Simulation summary

formula & symmetry & method & result \\
\hline
RbAgUS3 & Cmcm & r²SCAN+rVV10 & field gradient Vzz (Rb) 2.44 ×10²¹ V/m²; field gradient's asymmetry (Rb) 0.06; quadrupole coupling size (Rb) 7.89 MHz; highest NQR line (Rb) 3.95 MHz; field gradient Vzz (Ag) -4.31 ×10²¹ V/m²; field gradient's asymmetry (Ag) 0.33 \\
VGaAl$_{2}$ & I4/mmm & r2SCAN meta-GGA & quadrupole coupling size (Ga) 42.9 MHz; highest NQR line (Ga) 21.4 MHz; field gradient Vzz (Al) -0.26 ×10²¹ V/m²; field gradient's asymmetry (Al) 0.00; quadrupole coupling size (Al) 0.928 MHz; highest NQR line (Al) 0.278 MHz \\